First-principles data

DD-PBE0 on HSE06 geometries run on monoclinic HfO2 (P21/c), Nb on Hf's site next to a vacancy of O, charge 0, spin 1/2, on the O site with 4 Hf at a mean 2.20 Å, about C1 symmetry, nucleus: Hf with 6 O at 2.02 to 2.26 Å, 3.33 Å from the atom with the most spin finished: integrated spin magnetization in the atom's Voronoi volume = -0.003 electrons